compound  space group  system  theory  remark  surface energy [J/m²]  experiment
hexagonal NbB2  -  (11-20) face, 10.8 Å film  WC  doubtful: it includes the strain energy of another functional's geometry  2.99  -
Co2Sb  P4/nmm  (100) surface, 7.4 Å film  PET-OMat-S (machine-learned potential)  -  1.20  -
ZrTi2N3  No. 71  (010) face, 4.4 Å film  PET-OMAD-S (machine-learned potential)  -  1.35  -
bcc In  -  (111) face, 5.5 Å film  DFT (PBEsol)  doubtful: it includes the strain energy of another functional's geometry  0.45  In (I4/mmm): mean surface energy = 0.674 J/m² (high temperature, near melting point)
Fe  No. 225  (001) face, 8.5 Å film  DFT (r2SCAN)  doubtful  3.79  Fe (Im-3m): mean surface energy = 2.1 J/m² (generally measured just below the melting point)
MgScSe2I  No. 119  (100) face, 6.4 Å film  MACE-MPA-0 (machine-learned potential)  -  0.37  -
HfGa  No. 187  (11-20) face, 10.9 Å film  DFT (PBEsol)  doubtful: it includes the strain energy of another functional's geometry  1.47  -
Al3PAsSb  No. 8  (010) face, 6.1 Å film  DFT (PBEsol)  -  0.80  -
β-PdCu  -  (110) face, 8.5 Å film  DFT (LDA)  -  2.12  -
ordered AlAs0.5Sb0.5  No. 115  (100) face, 19.1 Å film  PET-MAD-S 1.6 (machine-learned potential)  -  0.71  -
fcc Pt  -  (111) face, 6.8 Å film  DFT (PBEsol)  -  1.89  Pt (Fm-3m): mean surface energy = 2.28 J/m² (at the melting point)
NiAl7  No. 187  (11-20) face, 7.1 Å film  EAM (force field)  -  1.13  -
In3PAsSb  No. 156  (11-20) face, 8.7 Å film  DFT (PBEsol)  -  0.48  -
IrSbTe  Pca21  (010) surface, 12.8 Å film  MACE-MPA-0 (machine-learned potential)  -  0.72  -
ceria (CeO2)  No. 225  (111) face, 12.5 Å film  PW91  doubtful: it includes the strain energy of another functional's geometry  0.61  CeO2 (Fm-3m): mean surface energy = 1.16 J/m² (surface enthalpy, anhydrous surface, averaged over facets, calorimetry on nanoparticles)
Be3Mn  No. 221  (111) face, 5.6 Å film  DFT (PBEsol)  -  2.80  -
ordered YSc0.5In0.5N2  No. 8  (010) face, 6.8 Å film  DFT (PBE)  -  1.85  -
SiO2  No. 82  (110) face, 6.3 Å film  SevenNet-l3i5 (machine-learned potential)  -  1.61  SiO2 (amorphous): mean surface energy = 0.27 J/m² (surface enthalpy)
ZrP2  No. 62  (010) face, 7.0 Å film  DFT (PBEsol)  -  1.65  -
hexagonal VSi2  -  (0001) face, 6.3 Å film  DFT (PBEsol)  -  2.39  -
Cr  No. 229  (110) face, 10.1 Å film  DFT (PBE)  doubtful  3.24  Cr (bcc, Im-3m): mean surface energy = 2.2 J/m²
VIrO4  No. 65  (100) face, 6.3 Å film  RPBE  doubtful: it includes the strain energy of another functional's geometry  0.56  -
RhCo2  P-3m1  (10-10) surface, 6.8 Å film  DFT (PBE)  -  2.24  -
CaCo2As2  I4/mmm  (100) surface, 8.0 Å film  DFT (LDA)  doubtful: it includes the strain energy of another functional's geometry  1.31  -